Task: estimate the rev-vdW-DF2//r2SCAN+rVV10 result for a full inhibitor layer of FC6H4NH2 (bound by FC6H4NH2 → C6H5NF* + ½ H2) on clean copper (111) surface (surface cell area 1.48 nm², 5.4 molecules nm⁻²) (remark: r2SCAN+rVV10 missed its lab check on layers' densities and losses; the full layer is unfavourable at 200 °C and 100 Pa).
Answer: reaction energy per molecule, averaged over the layer -0.09 eV and ΔE_rxn for re-adsorbing the most weakly bound molecule 0.15 eV

Task: estimate the r2SCAN+rVV10 result for a full inhibitor layer of 1,2,4-triazole (bound by triazole → C2H3N3*) on clean tungsten (110) surface (surface cell area 1.48 nm², 2.7 molecules nm⁻²) (remark: this method missed its lab check on layers' densities and losses; sensitive to the site).
Answer: reaction energy per molecule, averaged over the layer -4.96 eV and ΔE_rxn for re-adsorbing the most weakly bound molecule -4.54 eV

Q: What does HSE06-D3(BJ)//r2SCAN+rVV10 give for a full inhibitor layer of dichlorodimethylsilane (bound by SiMe2Cl2 + H* → SiC2H6Cl* + HCl) on amorphous SiO2 with 4.1 OH per 100 Å² of surface (surface cell area 1.45 nm², 2.8 molecules nm⁻²) (remark: r2SCAN+rVV10 missed its lab check on layers' densities and losses; one patch of a glass that a learned potential made; the slab has a lower form; this layer may not form)?
A: The reaction energy per molecule, averaged over the layer is -0.41 eV and the ΔE_rxn for re-adsorbing the most weakly bound molecule is -0.35 eV.

Task: estimate the r2SCAN+rVV10 result for a full inhibitor layer of butanoic acid (bound by nPrCOOH + OH* → C4H7O2* + H2O) on amorphous Al2O3 with 7.2 OH per nm² (1.11 nm² cell, 4.5 molecules per nm²) (remark: this method missed its lab check on layers' densities and losses; one patch of a glass that a learned potential made; the slab has a lower form).
Answer: reaction energy per molecule, averaged over the layer -0.57 eV and ΔE_rxn for re-adsorbing the most weakly bound molecule -0.58 eV

Q: What does RPBE//r2SCAN+rVV10 give for a full inhibitor layer of HCOOH (bound by HCOOH → CHO2* + ½ H2) on clean molybdenum (110) surface (surface cell area 1.54 nm², 7.2 molecules nm⁻²) (remark: r2SCAN+rVV10 missed its lab check on layers' densities and losses; the full layer is bonded otherwise than a lone molecule)?
A: The reaction energy per molecule, averaged over the layer is -1.12 eV and the ΔE_rxn for re-adsorbing the most weakly bound molecule is -0.71 eV.

Task: estimate the optB88-vdW//r2SCAN+rVV10 result for a full inhibitor layer of chlorotrimethylsilane (bound by SiMe3Cl + H* → SiC3H9* + HCl) on NH2/NH-terminated amorphous Si3N4 (4.3 NH2/nm², 4.3 NH/nm²) (surface cell area 1.16 nm², 2.6 molecules nm⁻²) (remark: r2SCAN+rVV10 missed its lab check on layers' densities and losses; one patch of a glass that a learned potential made; the full layer is unfavourable at 200 °C and 100 Pa; the slab has a lower form; this layer may not form).
Answer: reaction energy per molecule, averaged over the layer 0.16 eV and ΔE_rxn for re-adsorbing the most weakly bound molecule 0.43 eV

Q: What does RPBE//r2SCAN+rVV10 give for a full inhibitor layer of bis(dimethylamino)dimethylsilane (bound by SiMe2(NMe2)2 → SiC6H17N2* + ½ H2) on bare Ru(0001) (1.57 nm² cell, 1.9 molecules per nm²) (remark: r2SCAN+rVV10 missed its lab check on layers' densities and losses)?
A: The reaction energy per molecule, averaged over the layer is 1.39 eV and the ΔE_rxn for re-adsorbing the most weakly bound molecule is 1.59 eV.

Q: What does optB88-vdW//r2SCAN+rVV10 give for a full inhibitor layer of 2,2,6,6-tetramethyl-3,5-heptanedione (enol) (bound by Hthd + OH* → C11H19O2* + H2O) on amorphous HfO2 with 6.7 OH per 100 Å² of surface (surface cell area 1.19 nm², 1.7 molecules nm⁻²) (remark: r2SCAN+rVV10 missed its lab check on layers' densities and losses; one patch of a glass that a learned potential made)?
A: The reaction energy per molecule, averaged over the layer is -1.02 eV and the ΔE_rxn for re-adsorbing the most weakly bound molecule is -1.06 eV.

Q: What does rev-vdW-DF2//r2SCAN+rVV10 give for a full inhibitor layer of benzenethiol (bound by PhSH → C6H5S* + ½ H2) on clean (100) surface of TiN (surface cell area 1.78 nm², 2.8 molecules nm⁻²) (remark: r2SCAN+rVV10 missed its lab check on layers' densities and losses)?
A: The reaction energy per molecule, averaged over the layer is -1.70 eV and the ΔE_rxn for re-adsorbing the most weakly bound molecule is -1.29 eV.